Simulation summary

We ran HSE06 on r2SCAN geometries on vacancy-type Frank partial with interstitial O at its core, in cubic elemental silicon [Fd-3m] (Burgers vector 1/3⟨111⟩, line along ⟨110⟩, fault plane (111), core structure: 5/7 ring, with every atom fourfold, one defect per 15.4 Å of line) (remark: the same calculation in r2SCAN missed its lab check) and found that its binding energy to the dislocation (positive if they attract, charge 0) is 1.43 eV.